Computed values

crystal	system	theory	remark	Nd dopant segregation energy from the center of the film (negative favors segregation) [eV per Nd]
a free-standing (110) film of 6 cation layers cut from rutile (P42/mnm) TiO2	2×1 cell, bare, doped with 2 Nd for Ti and 1 O vacancy per 38 Å² cell, dopants in the second cation layer	PBEsol on r²SCAN+rVV10 geometries	the same calculation in r2SCAN+rVV10 missed its lab check	-0.018